Calculated properties

With optB88-vdW//r2SCAN+rVV10, we obtain for the reaction AlMe2(OiPr) → AlC4H10O* + CH3* (AlMe2(OiPr) = isopropoxodimethylaluminium) at a full inhibitor layer of butanethiol (bound by BuSH → C4H9S* + ½ H2; 6.1 per nm²), less one molecule per cell, on bare W(110) (1.48 nm² cell) (remark: not checked against measurements; the inhibitors move aside, over an unknown barrier; the reference layer relaxed to a lower form) a reaction energy with the products still adsorbed, referenced to the separated reactants of -0.19 eV. With r2SCAN+rVV10, we obtain for the reaction RuO4 → RuO3* + O* at a full inhibitor layer of (dimethylamino)dimethyl(octyl)silane (bound by SiMe2(nOct)(NMe2) → SiC12H28N* + ½ H2; 1.1 per nm²) on clean TiN(100) (in-plane cell area 1.78 nm²) (remark: not checked against measurements; other bonds change too) a reaction energy with the products still adsorbed, referenced to the separated reactants of -9.02 eV. Calculations on the reaction N-H* + Ru(dmbd)(CO)3 → N-Ru(CO)3(dmbd·H)* (Ru(dmbd)(CO)3 = tricarbonyl(2,3-dimethylbutadiene)ruthenium) on β-Si3N4(0001) surface terminated with 6.0 Si-H and 6.0 NH groups per nm² (in-plane cell area 1.50 nm²) with r2SCAN+rVV10 (remark: not checked against measurements) yield a reaction energy from the separated reactants to the adsorbed products, with the surface annealed of 0.38 eV. With r2SCAN+rVV10, we obtain for the reaction HfCl4 → HfCl3* + Cl* at a full inhibitor layer of (dimethylamino)trimethylsilane (bound by SiMe3(NMe2) → SiMe3(NMe2)*; 0.9 per nm²) on non-crystalline Al2O3 with an areal fluorine density of 7.2 atoms nm⁻² (in-plane cell area 1.11 nm²) (remark: not checked against measurements; one patch of a glass that a learned potential made; the slab has a lower form) a reaction energy with the products still adsorbed, referenced to the separated reactants of -1.41 eV. With ωB97M-V//r2SCAN+rVV10, we obtain for the reaction Mo(MeCp)(CO)2(NO) → Mo(MeCp)(CO)(NO)* + CO (Mo(MeCp)(CO)2(NO) = dicarbonyl(methylcyclopentadienyl)(nitrosyl)molybdenum) at a full inhibitor layer of bis(dimethylamino)dimethylsilane (bound by SiMe2(NMe2)2 + H* → SiC4H12N* + C2H7N; 2.1 per nm²) on amorphous SiO2 with 4.1 OH per 100 Å² of surface (in-plane cell area 1.45 nm²) (remark: not checked against measurements; one patch of a glass that a learned potential made; the slab has a lower form) a reaction energy with the products still adsorbed, referenced to the separated reactants of 0.84 eV. With r2SCAN+rVV10, we obtain for the reaction O-H* + Si3H8 → O-SiH2(SiH3)* + SiH4 on amorphous HfO2 with 6.7 OH per 100 Å² of surface (in-plane cell area 1.19 nm²) (remark: not checked against measurements; one patch of a glass that a learned potential made) a reaction energy with the products still adsorbed, referenced to the separated reactants of -1.53 eV, an overall reaction energy, separated reactants to separated products of -1.08 eV and a desorption energy of the gaseous by-product of 0.46 eV. Calculations on the reaction Si-H* + Si3H8 → Si-SiH2(SiH3)* + SiH4 on Si(110), with one H on each top Si atom (1.25 nm² cell) with HSE06-D3(BJ)//r2SCAN+rVV10 (remark: not checked against measurements) yield a reaction energy with the products still adsorbed, referenced to the separated reactants of -0.65 eV, an overall reaction energy, separated reactants to separated products of -0.40 eV and a desorption energy of the gaseous by-product of 0.25 eV. Calculations on the reaction HfCl4 → HfCl3* + Cl* at a full inhibitor layer of aniline (bound by aniline → C6H6N* + H*; 1.7 per nm²) on clean RuO2(110) (in-plane cell area 1.18 nm²) with r2SCAN+rVV10 (remark: not checked against measurements; r2SCAN+rVV10's magnetism here may be an artefact; the inhibitors move aside, over an unknown barrier) yield a reaction energy with the products still adsorbed, referenced to the separated reactants of -2.98 eV. Calculations on the reaction [O]* + Mo(cht)(CO)3 → [O]Mo(cht)(CO)2* + CO (Mo(cht)(CO)3 = tricarbonyl(cycloheptatriene)molybdenum) at a full inhibitor layer of acetic acid (bound by AcOH → C2H3O* + O* + ½ H2; 3.9 per nm²) on bare Mo(110) slab (in-plane cell area 1.54 nm²) with rev-vdW-DF2//r2SCAN+rVV10 (remark: not checked against measurements; a spectator ligand has slipped on or left its metal) yield a reaction energy with the products still adsorbed, referenced to the separated reactants of 0.28 eV. With rev-vdW-DF2//r2SCAN+rVV10, we obtain for the reaction Ru(EtCp)2 → C14H17Ru* + H* (by C-H scission; Ru(EtCp)2 = bis(ethylcyclopentadienyl)ruthenium) on bare Cu(110) slab (in-plane cell area 1.08 nm²) (remark: not checked against measurements) a reaction energy with the products still adsorbed, referenced to the separated reactants of -0.87 eV. With rev-vdW-DF2//r2SCAN+rVV10, we obtain for the reaction O-H* + Hf(MeCp)2Me2 → O-Hf(MeCp)Me2* + MeCpH (Hf(MeCp)2Me2 = dimethylbis(methylcyclopentadienyl)hafnium) on a-MoO3 with 4.1 OH/nm² (Mo native oxide model) (in-plane cell area 1.46 nm²) (remark: not checked against measurements; one patch of a glass that a learned potential made) an overall reaction energy, separated reactants to separated products of -0.75 eV. With optB88-vdW//r2SCAN+rVV10, we obtain for the reaction SiC5H14N* → SiC4H12N* + CH* + H* at a full inhibitor layer of (dimethylamino)trimethylsilane (bound by SiMe3(NMe2) → SiC5H14N* + ½ H2; 1.9 per nm²) on bare Ir(111) slab (in-plane cell area 1.59 nm²) (remark: r2SCAN+rVV10 missed its lab check on layers' densities and losses; other bonds change too; the products may lie far above their lowest places) an energy of reaction to the adsorbed products of -0.75 eV.